DFT results

Compound; Symmetry; Functional; Result
CaTa2O6; P-31m; r2SCAN; maximum zone-center phonon frequency without the nonanalytic correction 760 cm^-1
MoO3-II; -; r²SCAN+D4; exfoliation energy per unit area 20.5 meV Å⁻²
cubic Ga2Zr; Fd-3m; phonons alone in PBEsol, at 300 K; electron mean free path λ (300 K) 22.9 nm
tetragonal H4LiW; I41/amd; r2SCAN; total magnetic moment per atom 0.00 Bohr magnetons per atom